Compound, Case, Functional, Remark, Result
interstitial oxygen at the asymmetric Σ27 grain boundary (1 -4 1)/(-11 -4 5) in body-centred cubic molybdenum (35.4° misorientation), "rank 83 among 87 sites, lowest MLIP energy first, solute density 0.79 nm⁻²", PBEsol, not checked against measurements; it moved off that site as it relaxed, segregation energy relative to the most stable bulk Mo site (negative = bound) -0.84 eV
OH-terminated α-cristobalite SiO2(101) bearing 4.9 single Si–OH groups per square nanometer, "C atom (in C6H19HfN4; bonded to 3 H and C; one of 2 alike) of the adsorbed product of the step O-Hf(NEtMe)3* + N2H4 → O-Hf(NEtMe)2(NHNH2)* + HNEtMe (earlier: Hf(NEtMe)4 binds at O-H and loses NEtMe as HNEtMe), 0.61 nm⁻² coverage", r2SCAN ΔSCF on r2SCAN+rVV10 geometries, "its lab check passed, but had no case like this; the product may have lower forms", "C 1s BE (vs. E_vac of the adsorbate-free surface, one-point calibration to experiment) 289.94 eV"
gas-phase reaction SiHBr3 → SiBr3 + H, -, a collision-limit estimate on ωB97M(2)//PBE0-D3(BJ) with Lindemann falloff, not checked against measurements, log10 of the upper limit to the rate constant in s⁻¹ at 300 °C in 100 Pa of N2 -18.1
a-HfO2 (6.7 OH/nm²), "C atom (bonded to 3 H and C) of intact adsorbed SiMe3(OEt), 0.84 nm⁻² coverage", r2SCAN on r2SCAN+rVV10 geometries, "one small patch, and a learned potential made the glass", "Bader effective charge of carbon in the ground state -0.04 e; Bader charge on core-ionised C, counting the hole's positive charge -1.10 e; adsorbate's uptake of Bader electrons in response to core ionisation (overstates the charge transfer) 0.10"
a-In-Zn-O (cation ratio In:Zn = 1:3), "In atom (bonded to 5 O; 3.88 Å from the defect) at an O vacancy holding one H (charge -1; as H on metal; the missing O was bonded to 1 In and 3 Zn; nearest metals In at 1.4 Å, Zn at 1.8 Å, Zn at 2.1 Å, Zn at 2.7 Å and Zn at 3.3 Å)", LAK on r2SCAN geometries, "such values missed their lab check, which had only other elements; a learned potential made the glass; it may ionize in a larger cell; metals trap two of the electrons, and in HSE06 such forms are almost never as stable as charge +1", C_Q (e²qQ/h) of ¹¹⁵In -218 MHz
gallium arsenide (GaAs), "C interstitial, charge +1, spin 1/2, about C2v symmetry, nucleus: Ga with 4 As at 2.44 to 2.45 Å, 7.33 Å from the atom with the most spin, mean of 4 alike", r2SCAN on HSE06 geometries, -, N↑ − N↓ in the atom's Voronoi cell 0.003 electrons
"amorphous Si3N4 film surface with NH2 and NH site densities of 4.3 and 4.3 nm⁻², respectively", "reaction [C2H3O2]* + Hf(MeCp)2Me(OMe) → Me* + [C2H3O2]Hf(MeCp)2(OMe) (Hf(MeCp)2Me(OMe) = methoxo(methyl)bis(methylcyclopentadienyl)hafnium) at a full inhibitor layer of acetic acid (bound by AcOH + NH2* → C2H3O2* + NH3; 4.3 per nm²), less one molecule per cell,, 1.16 nm² supercell, gas pressure 10 Pa", transition-state theory on HSE06-D3(BJ)//r2SCAN+rVV10, not checked against measurements; an unconfirmed saddle; its edge-sharing tetrahedra may be unusually reactive; one patch of a glass that a learned potential made; the slab has a lower form; with estimated vibrations, decadic logarithm of the rate coefficient in s⁻¹ for reaction out of the adsorbed state at 250 °C -12.8
underdense amorphous InGaZnO4 of density 5.53 g/cm³, "O atom (bonded to 2 In and 1 Ga at 1.84 to 2.34 Å), melt-quench model no. 5, without defects", r2SCAN with semicore states, such values missed their lab check; a learned potential made the glass, oxygen-17 quadrupolar coupling C_Q 5.94 MHz